Q: What does PBEsol give for the tetragonal (P42/nmc) phase of HfO<sub>2</sub> doped with Zn on 9.38% of cation sites, with 4.69% of the O sites vacant for charge compensation (stress-free, one quasi-random Hf29Zn3O61 cell) (remark: not checked against measurements; the tetragonal cell is distorted, and is tetragonal only on average)?
A: The ε<sub>∞</sub> (mean) is 5.03.